DFT results

According to PBEsol, a single Co adatom on uncoated MgO(100) (unreacted with the surface) (remark: the same calculation in r2SCAN+rVV10 missed its lab check) has an adsorption energy relative to the isolated gas-phase atom (positive = exothermic) of 1.55 eV.

At the rev-vdW-DF2 level, a single Au adatom on bare Si(100), with buckled dimers (p(2×2)) (unreacted with the surface) (remark: the same calculation in r2SCAN+rVV10 missed its lab check; may include a change of the surface itself) shows an adsorption energy relative to the isolated gas-phase atom (positive = exothermic) of 3.33 eV.

According to PBEsol, one Ti adatom on TiN(111) fully covered with NH at the bulk-continuation N sites (including any reaction with the surface) (remark: the same calculation in r2SCAN+rVV10 missed its lab check; it reacts with the surface, and a lower structure may well be missing; an idealized termination) has an adsorption energy relative to the isolated gas-phase atom (positive = exothermic) of 5.59 eV.

At the rev-vdW-DF2 level, a single Mo adatom on monolayer h-BN (unreacted with the surface) (remark: the same calculation in r2SCAN+rVV10 missed its lab check) shows an adsorption energy relative to the isolated gas-phase atom (positive = exothermic) of 0.26 eV.

At the RPBE level, a single Pt adatom on Ru(0001), with a full layer of H in fcc hollows (including any reaction with the surface) (remark: the same calculation in r2SCAN+rVV10 missed its lab check; it reacts with the surface, and a lower structure may well be missing) shows an adsorption energy relative to the isolated gas-phase atom (positive = exothermic) of 3.76 eV.

At the PBEsol level, a single adatom of Mn on a one-layer-thick MoS2 sheet (unreacted with the surface) (remark: the same calculation in r2SCAN+rVV10 missed its lab check) shows an adsorption energy relative to the isolated gas-phase atom (positive = exothermic) of 1.38 eV.

According to r2SCAN+rVV10, a single W atom adsorbed on monolayer 1T-SnS2 (including any reaction with the surface) (remark: this method missed its lab check; it reacts with the surface, and a lower structure may well be missing) has an adsorption energy relative to the isolated gas-phase atom (positive = exothermic) of 6.41 eV.

According to PBEsol, a single Rh adatom on bare WC(0001), ending in W (unreacted with the surface) (remark: the same calculation in r2SCAN+rVV10 missed its lab check) has an adsorption energy relative to the isolated gas-phase atom (positive = exothermic) of 6.73 eV.

At the r2SCAN+rVV10 level, a single Ta adatom on bare TiC(100) (unreacted with the surface) (remark: this method missed its lab check) shows an adsorption energy relative to the isolated gas-phase atom (positive = exothermic) of 5.70 eV.

According to HSE06+D3(BJ)//r2SCAN+rVV10, a single Ta adatom on bare wurtzite ZnO(10-10) (including any reaction with the surface) (remark: the same calculation in r2SCAN+rVV10 missed its lab check; it reacts with the surface, and a lower structure may well be missing) has an adsorption energy relative to the isolated gas-phase atom (positive = exothermic) of 7.40 eV.

At the PBEsol level, a single Rh adatom on monolayer MoSe2 (unreacted with the surface) (remark: the same calculation in r2SCAN+rVV10 missed its lab check) shows an adsorption energy relative to the isolated gas-phase atom (positive = exothermic) of 3.54 eV.

According to r2SCAN+rVV10, a single Ag adatom on Al(111) (unreacted with the surface) (remark: this method missed its lab check) has an adsorption energy relative to the isolated gas-phase atom (positive = exothermic) of 2.39 eV.